DFT results

Sn3Si2 (#8), under biaxial strain of -3% in the (001) plane
functional: r2SCAN
energy relative to the unstrained cell: 19.80 meV/atom
mean in-plane stress, positive in tension: -3.810 GPa